WTe2 in Pmn21 | DFT-LDA | N(E) within ~0.4 eV of EF 0.277 states/eV per atom